First-principles data

1. orthorhombic Sc2NiRuGa2 [Pmma, no. 51], 1 + 1 superlattice: PBEsol elastic Debye temperature 395.8 K